First-principles data

Formula	System	Method	Remark	IR intensity gain per cell, expressed as a single line of equal peak height [km/mol]
α-quartz SiO2(0001) with 9.7 geminal silanols per nm²	gain peak (mostly the umbrella of CH3 bonded to Si) in the infrared difference spectrum (after less before, reacting groups only, field normal to the surface, 20 cm-1 line width) of the step O-H* + SiMe3(NMe2) → O-SiMe3* + HNMe2, 1.4 nm² cell	r²SCAN+rVV10	not checked against measurements; the product may have lower forms	17